First-principles data

At the ωB97M-V//ωB97X-D3(BJ) level, F-atom loss on electron ionization of gaseous CF2Cl (products: CFCl⁺ + F + 2 e⁻) (remark: not checked against measurements) shows a thermochemical threshold energy at 0 K of 14.04 eV.

At the transition-state theory on optB88-vdW//r2SCAN+rVV10 level, the reaction O-H* + Mo(MeCp)(CO)2(NO) → O-Mo(CO)2(NO)* + MeCpH (Mo(MeCp)(CO)2(NO) = dicarbonyl(methylcyclopentadienyl)(nitrosyl)molybdenum) at a full inhibitor layer of acetic acid (bound by AcOH + OH* → C2H3O2* + H2O; 5.4 per nm²) on amorphous Al2O3 with 7.2 OH per nm² (1.11 nm² cell, gas at 10 Pa) (remark: not checked against measurements; one patch of a glass that a learned potential made; the reference layer relaxed to a lower form; the slab has a lower form; with estimated vibrations) shows a log10 of the net rate per site in s⁻¹, ignoring competing reactions (150 °C) of -27.7, a log10 of the net rate per site in s⁻¹, ignoring competing reactions (250 °C) of -22.9 and a log10 of the net rate per site in s⁻¹, ignoring competing reactions (350 °C) of -19.5.

According to transition-state theory on r2SCAN+rVV10, the etch step (*Si)2(*SiCl)SiCl + HCl(g) → (*Si)2SiCl2 + *SiHCl (HCl breaking the Si-Si dimer bond; biaxially strained by -2%) on Si(100)(2×1) with two Cl atoms per dimer (one on each Si) (in-plane cell area of 1.14 nm²) (remark: this method missed its lab check on barriers) has a log10 of the rate of crossing the barrier in s⁻¹ (from the gas at 1 Torr, per free site, 25 °C) of -24.9, a log10 of the rate of crossing the barrier in s⁻¹ (from the gas at 1 Torr, per free site, 250 °C) of -13.2, a log10 of the rate of crossing the barrier in s⁻¹ (from the gas at 1 Torr, per free site, 600 °C) of -6.8, a log10 of the rate constant of crossing the barrier in s⁻¹ (from the adsorbed state, 25 °C) of -19.0 and a log10 of the rate constant of crossing the barrier in s⁻¹ (from the adsorbed state, 250 °C) of -6.4.

According to HSE06 on r2SCAN geometries, In interstitial in a-SiBCN with 8% H (mean over the most stable site of each cell) (remark: not checked against measurements; the glass is a bond-switching model; the guest binds to a flaw of the glass in some cells; a charge between them is left out, as it didn't stay on the guest) has a transition level above valence band (+3/+1) of 0.79 eV.

At the ωB97X-D3(BJ) level, gaseous Zr(OMe)3(SMe)⁺ (doublet, cation of: (methanethiolato)trimethoxozirconium) shows a zero-point energy of 4.464 eV.

According to ωB97M-V//ωB97X-D3(BJ), the gas-phase dissociation BH(OtBu) → BH + OtBu (remark: not checked against measurements) has a bond dissociation energy at 0 K of 5.09 eV.

At the r2SCAN level, W substituting for Rh at the Σ3 (111)[1-10] symmetric tilt grain boundary in CsCl-type RhAl (substituting on the most open Rh site, one solute atom per 0.61 nm²) (remark: not checked against measurements) shows a segregation energy from a substitutional site in bulk RhAl (negative if bound) of -0.85 eV.

According to r2SCAN, the bcc Mo(110) / bcc W(110) junction (the lowest in energy of 3 small samples, listed from the bottom up, strained by up to 0.3%, close-packed rows parallel, with about 50% of the atoms exchanged at random between the two interfacial planes) (remark: the mixing is imposed, and needn't be stable) has a shortest Mo-W distance (between the lower Mo and the upper W) of 2.73 Å.

At the r2SCAN with semicore states level, an In atom (bonded to 5 O at 2.16 to 2.36 Å) in amorphous indium gallium zinc oxide with an atomic ratio of In:Ga:Zn = 3:1:2 (quenched, defect-free, sample ID 2) (remark: such values missed their lab check, which had only other elements; a learned potential made the glass) shows a quadrupole coupling C_Q of ¹¹⁵In of 147 MHz.

According to optB88-vdW//rev-vdW-DF2, CH3CH2CH2CH adsorbed on the Al/Sc termination of Al3Sc(111) (remark: the same calculation in rev-vdW-DF2 missed its lab check) has a formation energy (against CH4(g) and H2(g)) of 2.09 eV.

According to LAK on r2SCAN geometries, an O atom (bonded to 2 Ga and 1 Zn; 2.94 Å from the defect) at an O vacancy holding one H (charge +1; as H on metal; the missing O was bonded to 3 Ga; nearest metals Ga at 1.7 Å, Ga at 2.0 Å, Ga at 2.7 Å, Zn at 3.2 Å and Zn at 3.2 Å) in amorphous Ga-Zn mixed oxide with a molar Ga-to-Zn ratio of 1:1 (remark: such values missed their lab check; a learned potential made the glass) has a quadrupole coupling C_Q of ¹⁷O of 5.13 MHz.

According to r2SCAN, a substitutional Si impurity at the N site in GaN (charge -1, C3v symmetry, local vibrational mode: the highest of 2, 2-fold degenerate, in a phonon gap) has a share of the mode's kinetic energy (on the defect's Si) of 0.66, a share of the mode's kinetic energy (on a Ga 2.19 Å from the defect's Si, the highest in share of 3 such) of 0.08, a share of the mode's kinetic energy (on a Ga 2.19 Å from the defect's Si, the 2nd highest in share of 3 such) of 0.08 and a share of the mode's kinetic energy (on a Ga 2.19 Å from the defect's Si, the 3rd highest in share of 3 such) of 0.06.

At the scalar-relativistic MP2 level, an isolated neutral Be–Ne atom pair (collision treated classically, repulsive wall only, lowest state found, as a function of relative translational energy) (remark: not checked against measurements) shows a momentum-transfer cross section (at 100 eV) of 1.24 Å², a momentum-transfer cross section (at 300 eV) of 0.609 Å², a momentum-transfer cross section (at 1000 eV) of 0.199 Å² and a momentum-transfer cross section (at 3000 eV) of 0.0628 Å².

According to r2SCAN-D4//ωB97X-D3(BJ), gaseous AlHCl2 (name: dichlorohydridoaluminium) has an adiabatic ionization energy of 10.87 eV.

According to LDA on r2SCAN+rVV10 geometries, a substrate-free brookite-type TiO2 film ((001) orientation, 6 cation layers) (hkl in the 9.2 × 5.4 × 5.1 Å cell setting, 2 NH3/50 Å² adsorbed on each face) (remark: not checked against measurements) has a surface energy (mean of both faces, relative to the crystal and free NH3 at 0 K) of 0.3 J/m² and an energy change from the bare film (per NH3 taken up, negative if favorable) of -1.523 eV.

According to rev-vdW-DF2//r2SCAN+rVV10, the removal of one surface atom as PH3(g) on InP(110) surface carrying 8.2 adsorbed hydrogen atoms per nm², with no adsorbates beforehand (cell area 1.47 nm²) (remark: not checked against measurements; an upper bound) has a removal energy (at the easiest site found, with any ligands taken from the surface) of 1.06 eV.

According to r2SCAN, an isolated 3.14 nm thick (100) slab of IrAl (Pm-3m, #221) (21 atomic layers thick, Al-terminated top and bottom, current in the [010] direction at 300 K, site-projected within atomic spheres) (remark: magnetic here, unlike the bulk, perhaps spuriously) has a share of the ballistic conductance (layer 1 from the top, Al) of 3.0 %, a share of the ballistic conductance (layer 2 from the top, Ir) of 10.3 %, a share of the ballistic conductance (layer 3 from the top, Al) of 0.4 %, a share of the ballistic conductance (layer 4 from the top, Ir) of 8.4 %, a share of the ballistic conductance (layer 5 from the top, Al) of 0.4 % and a share of the ballistic conductance (layer 6 from the top, Ir) of 9.0 %.

At the PBEsol level, the polar Pca2₁ phase of HfO2 with 6.25 cat.% Fe and compensating vacancies on 1.56% of O sites (σ = 0, Hf30Fe2O63 SQS (one configuration), homogeneous P reversal through Pbcm, O anions traversing the metal planes) (remark: not checked against measurements) shows a switching barrier of 150.6 meV per formula unit, an energy of the reversed state relative to the start, with the dopants left in place of 3.3 meV per formula unit and a spontaneous polarization (half the charge switched along c) of 68.4 μC/cm².

At the PBEsol + Boltzmann transport with a constant mean free path level, YPtSn (Pnma, #62) (r2SCAN-optimized geometry with lattice parameters b < a < c) (remark: not checked against measurements) shows a transverse orbital magnetoresistance Δρ/ρ (averaged over three axes, with field times mean free path at 100 T nm) of 2.4 %, a transverse orbital magnetoresistance Δρ/ρ (averaged over three axes, with field times mean free path at 1000 T nm) of 53 %, a longitudinal orbital magnetoresistance Δρ/ρ (averaged over three axes, with field times mean free path at 100 T nm) of 1.4 % and a longitudinal orbital magnetoresistance Δρ/ρ (averaged over three axes, with field times mean free path at 1000 T nm) of 26 %.

According to B2GP-PLYP-D3(BJ)//ωB97X-D3(BJ), the gas-phase dissociative electron attachment e⁻ + InCl2(StBu) → InCl(StBu)⁻ + Cl (remark: not checked against measurements) has a thermochemical threshold energy at 0 K of 0.90 eV.

According to PBEsol on r2SCAN+rVV10 geometries, rutile TiO2 with 1 Al for Ti and 1 interstitial H in 8 formula units (lowest arrangement found, (001) film at -2% biaxial strain, space group P1, the ideal rutile cell's axes a ≤ b) (remark: not checked against measurements) has a mean Born effective charge of O along a of -2.86 e, a mean Born effective charge of O along b of -2.92 e, a mean Born effective charge of O along c of -3.29 e, a mean Born effective charge of H along a of 0.84 e, a mean Born effective charge of H along b of 0.63 e and a mean Born effective charge of H along c of 0.44 e.

At the ωB97M-V/SMD//B3LYP-D4 level, the third transition state in the aqueous cleavage of the Si-O bond of Si(OH)2F-OSiH3 (a cluster model of SiO2) by two HF (3 further explicit waters, etchant at 1 mol/L, its parts already together, associative path; at this point: Si-O breaks and H transfer) shows a Si-O Wiberg bond order (bond to the leaving group) of 0.22, an intrinsic atomic orbital charge on the central Si of 2.01 e and an intrinsic atomic orbital charge on the leaving O of -0.90 e.

At the transition-state theory with Eckart tunneling on ωB97M-V//ωB97X-D3(BJ) level, the gas-phase reaction HfCpCl3 + Si(NH2)(OSiH3)3 → Hf(NH2)CpCl2 + SiCl(OSiH3)3 (second reactant: a molecular model of an amino group on oxide; surface modeled: silicon oxynitride) (remark: not checked against measurements; another of the model's groups binds in the highest saddle, which may lie too low) shows a log10 of the rate constant in cm³ molecule⁻¹ s⁻¹ (100 °C, high-pressure limit) of -23.1, a log10 of the rate constant in cm³ molecule⁻¹ s⁻¹ (200 °C, high-pressure limit) of -22.4, a log10 of the rate constant in cm³ molecule⁻¹ s⁻¹ (300 °C, high-pressure limit) of -21.8 and a log10 of the rate constant in cm³ molecule⁻¹ s⁻¹ (400 °C, high-pressure limit) of -21.4.

At the PBEsol level, monoclinic Hf0.5Zr0.5O2 (P21/c) (epitaxially strained to the (001) plane of the polar phase at +2% biaxial strain, in its own lowest-energy orientation, single Hf16Zr16O64 SQS) (remark: not checked against measurements) shows a mean static permittivity (at fixed strain) of 19.3, a static permittivity normal to the film (at fixed strain, with its long axis in the film's plane and its twofold axis in the film's plane) of 22.1, a mean optical permittivity of 5.11, a lowest principal static permittivity (at fixed strain) of 16.2, a middle principal static permittivity (at fixed strain) of 19.5 and a highest principal static permittivity (at fixed strain) of 22.1.